Calculated properties

harmonic transition-state theory on RPBE//rev-vdW-DF2 gives C$_{2}$H$_{4}$* → 2 CH$_{2}$* on Co(0001) a base-10 logarithm of the forward reaction rate constant in s⁻¹ at 200 °C of 2.3, a base-10 logarithm of the forward reaction rate constant in s⁻¹ at 300 °C of 4.2, a base-10 logarithm of the forward reaction rate constant in s⁻¹ at 400 °C of 5.5, a log10 of the reverse rate coefficient in s⁻¹ per surface site at 300 °C, for unit coverages of the reacting species of 8.7 and a log10 of the reaction probability per gas-surface collision at 300 °C of -10.1. harmonic transition-state theory on optB88-vdW//rev-vdW-DF2 gives the reaction CH$_{3}$C(CH)OH* + O* → CH$_{3}$C(C)OH* + OH* on the Ru(0001) surface (remark: the same calculation in rev-vdW-DF2 missed its lab check on barriers) a log₁₀(k$_{1}$/s⁻¹), forward step, per site with θ = 1 for each adsorbed reactant, T = 200 °C of 0.7, a log₁₀(k$_{1}$/s⁻¹), forward step, per site with θ = 1 for each adsorbed reactant, T = 300 °C of 3.0, a log₁₀(k$_{1}$/s⁻¹), forward step, per site with θ = 1 for each adsorbed reactant, T = 400 °C of 4.7 and a log10 of the reverse rate coefficient in s⁻¹ per surface site at 300 °C, for unit coverages of the reacting species of 4.0. harmonic transition-state theory on rev-vdW-DF2 gives the reaction Mo(CH2CHCH2)Cp(CO)2* → Mo(CH2CHCH)Cp(CO)2* + H* on Mo(110) precovered with 1.1 (Cp) per nm² (1.75 nm² of surface per periodic cell) (remark: this method missed its lab check on clean surfaces' barriers; it may split as it lands; may be too fast, as any rise to the separated fragments isn't counted) a base-10 logarithm of the forward reaction rate constant in s⁻¹ at 200 °C of 8.3, a base-10 logarithm of the forward reaction rate constant in s⁻¹ at 300 °C of 9.2 and a base-10 logarithm of the forward reaction rate constant in s⁻¹ at 400 °C of 9.8. harmonic transition-state theory on RPBE//rev-vdW-DF2 gives the reaction NH2* → NH* + H* on Ir(211) a base-10 logarithm of the forward reaction rate constant in s⁻¹ at 200 °C of -0.8, a base-10 logarithm of the forward reaction rate constant in s⁻¹ at 300 °C of 1.6, a base-10 logarithm of the forward reaction rate constant in s⁻¹ at 400 °C of 3.4 and a log10 of the reverse rate coefficient in s⁻¹ per surface site at 300 °C, for unit coverages of the reacting species of 1.2. harmonic transition-state theory on RPBE//rev-vdW-DF2 gives cyclo[C(CH$_{3}$)CH$_{2}$CH$_{2}$CH$_{2}$CH]* → cyclo[C(CH$_{3}$)CH$_{2}$CH$_{2}$CHCH]* + H* on Pt(111) a base-10 logarithm of the forward reaction rate constant in s⁻¹ at 200 °C of 5.5, a base-10 logarithm of the forward reaction rate constant in s⁻¹ at 300 °C of 6.9, a base-10 logarithm of the forward reaction rate constant in s⁻¹ at 400 °C of 7.8, a log10 of the reverse rate coefficient in s⁻¹ per surface site at 300 °C, for unit coverages of the reacting species of 5.0 and a log10 of the reaction probability per gas-surface collision at 300 °C of -11.8. harmonic transition-state theory on rev-vdW-DF2 gives BH* dissociation into B* and H* on F-covered Rh(111) (13.9 F atoms nm⁻²) (1.01 nm² of surface per periodic cell) (remark: this method missed its lab check on clean surfaces' barriers; an adsorbed state may be short-lived; only an estimate, as no saddle converged) a base-10 logarithm of the forward reaction rate constant in s⁻¹ at 200 °C of -7.4, a base-10 logarithm of the forward reaction rate constant in s⁻¹ at 300 °C of -3.9 and a base-10 logarithm of the forward reaction rate constant in s⁻¹ at 400 °C of -1.4. harmonic transition-state theory on optB88-vdW//rev-vdW-DF2 predicts that CHC* dissociation to CH* + C* over the Si-terminated C54-TiSi$_{2}$(111) slab (remark: the same calculation in rev-vdW-DF2 missed its lab check on barriers; the surface itself rearranges) has a base-10 logarithm of the forward reaction rate constant in s⁻¹ at 200 °C of 5.5, a base-10 logarithm of the forward reaction rate constant in s⁻¹ at 300 °C of 6.9, a base-10 logarithm of the forward reaction rate constant in s⁻¹ at 400 °C of 7.8 and a log10 of the reverse rate coefficient in s⁻¹ per surface site at 300 °C, for unit coverages of the reacting species of 3.7. harmonic transition-state theory on optB88-vdW//rev-vdW-DF2 predicts that CH$_{2}$NH(ads) → CH$_{2}$N(ads) + H(ads) on Si-terminated Mo$_{3}$Si(110) (remark: the same calculation in rev-vdW-DF2 missed its lab check on barriers) has a base-10 logarithm of the forward reaction rate constant in s⁻¹ at 200 °C of 0.9, a base-10 logarithm of the forward reaction rate constant in s⁻¹ at 300 °C of 3.0, a base-10 logarithm of the forward reaction rate constant in s⁻¹ at 400 °C of 4.6, a log10 of the reverse rate coefficient in s⁻¹ per surface site at 300 °C, for unit coverages of the reacting species of 3.8 and a log10 of the reaction probability per gas-surface collision at 300 °C of -1.0. harmonic transition-state theory on r2SCAN+rVV10//rev-vdW-DF2 predicts that CH$_{3}$CHCH$_{2}$* → CH$_{2}$CHCH$_{2}$* + H* on Co/Si-terminated CoSi(100) (remark: the same calculation in rev-vdW-DF2 missed its lab check on barriers; the slab's lower magnetic state isn't used) has a base-10 logarithm of the forward reaction rate constant in s⁻¹ at 200 °C of 7.7, a base-10 logarithm of the forward reaction rate constant in s⁻¹ at 300 °C of 8.5, a base-10 logarithm of the forward reaction rate constant in s⁻¹ at 400 °C of 9.0, a log10 of the reverse rate coefficient in s⁻¹ per surface site at 300 °C, for unit coverages of the reacting species of 8.6 and a log10 of the reaction probability per gas-surface collision at 300 °C of 0.0. harmonic transition-state theory on RPBE//rev-vdW-DF2 predicts that the reaction Ti(CH3CH(CH2)CH3)CpCl2* + H* → TiCpCl2* + CH3CH(CH3)CH3* on Al-terminated Al3Ti(110) has a log₁₀(k$_{1}$/s⁻¹), forward step, per site with θ = 1 for each adsorbed reactant, T = 200 °C of 8.2, a log₁₀(k$_{1}$/s⁻¹), forward step, per site with θ = 1 for each adsorbed reactant, T = 300 °C of 9.1, a log₁₀(k$_{1}$/s⁻¹), forward step, per site with θ = 1 for each adsorbed reactant, T = 400 °C of 9.7 and a log10 of the reverse rate coefficient in s⁻¹ per surface site at 300 °C, for unit coverages of the reacting species of -9.6. harmonic transition-state theory on optB88-vdW//rev-vdW-DF2 predicts that the reaction CNH* → NH* + C* on Co/Si-terminated CoSi2(110) (remark: the same calculation in rev-vdW-DF2 missed its lab check on barriers) has a base-10 logarithm of the forward reaction rate constant in s⁻¹ at 200 °C of 0.1, a base-10 logarithm of the forward reaction rate constant in s⁻¹ at 300 °C of 2.0, a base-10 logarithm of the forward reaction rate constant in s⁻¹ at 400 °C of 3.3 and a log10 of the reverse rate coefficient in s⁻¹ per surface site at 300 °C, for unit coverages of the reacting species of -0.1. harmonic transition-state theory on optB88-vdW//rev-vdW-DF2 predicts that CH$_{2}$CCH$_{2}$(ads) → CH$_{2}$CCH(ads) + H(ads) on Si-terminated NiSi$_{2}$(111) (remark: the same calculation in rev-vdW-DF2 missed its lab check on barriers) has a base-10 logarithm of the forward reaction rate constant in s⁻¹ at 200 °C of -2.0, a base-10 logarithm of the forward reaction rate constant in s⁻¹ at 300 °C of 0.7, a base-10 logarithm of the forward reaction rate constant in s⁻¹ at 400 °C of 2.6, a log10 of the reverse rate coefficient in s⁻¹ per surface site at 300 °C, for unit coverages of the reacting species of 6.2 and a log10 of the reaction probability per gas-surface collision at 300 °C of -0.8. harmonic transition-state theory on optB88-vdW//rev-vdW-DF2 predicts that the reaction Mo(CO)6* → Mo(CO)5* + CO* on Si-terminated tetragonal MoSi2(112) precovered with 2.4 Cl per nm² (1.65 nm² cell) (remark: the same calculation in rev-vdW-DF2 missed its lab check on clean surfaces' barriers) has a base-10 logarithm of the forward reaction rate constant in s⁻¹ at 200 °C of 2.2, a base-10 logarithm of the forward reaction rate constant in s⁻¹ at 300 °C of 3.6, a base-10 logarithm of the forward reaction rate constant in s⁻¹ at 400 °C of 4.7, a log10 of the reverse rate coefficient in s⁻¹ per surface site at 300 °C, for unit coverages of the reacting species of -0.4 and a log10(reaction probability per collision from the gas) at 300 °C, site blocking by the layer ignored of -7.4. harmonic transition-state theory on optB88-vdW//rev-vdW-DF2 gives the reaction cyclo[CCHCHCHCH]* → CHCHCHCHC* on Ni/Si-terminated NiSi(010) (axes b < a < c) (remark: the same calculation in rev-vdW-DF2 missed its lab check on barriers) a base-10 logarithm of the forward reaction rate constant in s⁻¹ at 200 °C of -3.0, a base-10 logarithm of the forward reaction rate constant in s⁻¹ at 300 °C of -0.3 and a base-10 logarithm of the forward reaction rate constant in s⁻¹ at 400 °C of 1.5. harmonic transition-state theory on optB88-vdW//rev-vdW-DF2 gives the splitting of Nb(CH$_{3}$)$_{3}$* into Nb(CH$_{3}$)$_{2}$* and CH$_{3}$* on the NbSi$_{2}$(10$\bar{1}$2) surface with silicon as the outermost layer (remark: the same calculation in rev-vdW-DF2 missed its lab check on barriers; the surface itself rearranges; an earlier saddle may be higher; only an estimate, as no saddle converged) a base-10 logarithm of the forward reaction rate constant in s⁻¹ at 200 °C of 10.7, a base-10 logarithm of the forward reaction rate constant in s⁻¹ at 300 °C of 11.2 and a base-10 logarithm of the forward reaction rate constant in s⁻¹ at 400 °C of 11.5. harmonic transition-state theory on r2SCAN+rVV10//rev-vdW-DF2 gives the reaction SiHCH3* → CH3* + SiH* on Si-terminated MnP-type RhSi(011) (axes b < a < c) (remark: the same calculation in rev-vdW-DF2 missed its lab check on barriers) a base-10 logarithm of the forward reaction rate constant in s⁻¹ at 200 °C of 3.1, a base-10 logarithm of the forward reaction rate constant in s⁻¹ at 300 °C of 4.7, a base-10 logarithm of the forward reaction rate constant in s⁻¹ at 400 °C of 5.9 and a log10 of the reverse rate coefficient in s⁻¹ per surface site at 300 °C, for unit coverages of the reacting species of 4.4. harmonic transition-state theory on r2SCAN+rVV10//rev-vdW-DF2 gives the reaction SiCH3* + H* → CH4* + Si* on Si-terminated IrSi(011) (axes b < a < c) (remark: the same calculation in rev-vdW-DF2 missed its lab check on barriers) a log₁₀(k$_{1}$/s⁻¹), forward step, per site with θ = 1 for each adsorbed reactant, T = 200 °C of -8.7, a log₁₀(k$_{1}$/s⁻¹), forward step, per site with θ = 1 for each adsorbed reactant, T = 300 °C of -5.0, a log₁₀(k$_{1}$/s⁻¹), forward step, per site with θ = 1 for each adsorbed reactant, T = 400 °C of -2.4 and a log10 of the reverse rate coefficient in s⁻¹ per surface site at 300 °C, for unit coverages of the reacting species of -1.6. harmonic transition-state theory on RPBE//rev-vdW-DF2 predicts that the transfer of one hydrogen atom from adsorbed Mo(NH$_{3}$)(OH) to the Mo/N-terminated β-Mo$_{2}$N(001) surface to leave adsorbed MoO(NH$_{3}$) has a base-10 logarithm of the forward reaction rate constant in s⁻¹ at 200 °C of 4.3, a base-10 logarithm of the forward reaction rate constant in s⁻¹ at 300 °C of 5.8, a base-10 logarithm of the forward reaction rate constant in s⁻¹ at 400 °C of 6.9 and a log10 of the reverse rate coefficient in s⁻¹ per surface site at 300 °C, for unit coverages of the reacting species of -1.4.